| crystal | space group | functional | ρ [g/cm^3] | nearest-neighbor distance averaged over all atoms [Å] | lattice parameter along the a axis [Å] | mean distance between the copper site and the 8 closest atoms [Å] |
|---|---|---|---|---|---|---|
| AlCuRuZr | F-43m | GGA-PBEsol | 7.786 | 2.696 | 6.226 | 2.696 |